formula & symmetry & system & method & remark & energy of CH4's fragments side by side in r2SCAN [eV] \\
\hline
(010) Ba₅P₃ surface & #63 & - & r2SCAN & on (010), C next to Ba, H to P & 0.03 \\
(101̄1) Cu₃IrMg₂ surface & #166 & - & r2SCAN & on (10−11), next to Cu and Mg & 0.22 \\
MgB2C2 & P2221 & (001) surface & r2SCAN & on (001), C next to Mg, H to C & -0.28 \\
Sc2CoGa & Amm2 & (001) surface & r2SCAN & on the second side of (001), next to Co and Sc & -1.26 \\
(111) La₂O₆TiV surface & #14 & - & r2SCAN & on (111), C next to V, H to La and V & 0.85 \\
FeRu2OsGeSi3 & P21 & (100) surface & r2SCAN & on (100), next to Os & -0.06 \\
(211) Ru₃Y₅ surface & #130 & - & r2SCAN & on (211), next to Ru and Y & -0.84 \\
(112̄2) As₆Ca₆Cu₅Rh surface & #189 & - & r2SCAN & on the RhCu2As3 side of (11−22), next to Ca and Rh & -0.60 \\
(112̄1) InIrLu surface & #189 & - & r2SCAN & on the IrIn side of (11−21), nearest to Ir & 0.13 \\
(111) AgCeCu₄ surface & #216 & - & r2SCAN & on the Cu side of (111), C next to Ce, H to Cu & 0.43 \\
(0001) Sn₃TiY₃Zr surface & #188 & - & r2SCAN & on (0001), C next to Zr, H to Y and Zr & -0.76 \\
(130) CdO₄Sc₂ surface & #63 & - & r2SCAN & on (130), C next to Cd, H to O & 0.11 \\
Ba2HfZrN4 & I-4 & (100) surface & r2SCAN & on (100), C next to Ba and Zr, H to N & -2.46 \\
(021) As₄Ba₄O₃Zn₅ surface & #20 & - & r2SCAN & on (021), C next to Ba and Zn, H to O & -0.04 \\
Cr3Nb9S16 & P21 & (010) surface & r2SCAN & on the CrNb side of (010), next to Cr and Nb & -1.38 \\
(112) Ir₂SnTeZr₂ surface & #115 & - & r2SCAN & on (112), next to Ir and Zr & -0.83 \\
YIr4B4 & P42/n & (100) surface & r2SCAN & on (100), nearest to Ir and Y & 0.26 \\
(001) Ir₁₄Mo₁₀Ru₁₅Zn₂₁ surface & #12 & - & r2SCAN & on the second side of (001), nearest to Ru & 0.32 \\
Ta4BTe8 & Pbam & (110) surface & r2SCAN & on (110), next to Te & 0.47 \\
(103) B₂Rh₂Zn surface & #139 & - & r2SCAN & on (103), C next to B, H to Rh & 0.22 \\
(210) HfNiP surface & #62 & - & r2SCAN & on (210), nearest to Hf and Ni & -0.61 \\
(001) Al₄OSi₆Sr₁₀ surface & #71 & - & r2SCAN & on (001), C next to Sr, H to Si & 0.55 \\
SrO (strontia) & #164 & (011̄3) surface & r2SCAN & on (01−13), C next to Sr, H to O & -1.00 \\
CaSc₂O₄ (calcium scandate) & #63 & (130) surface & r2SCAN & on (130), C next to Sc, H to O & 0.80 \\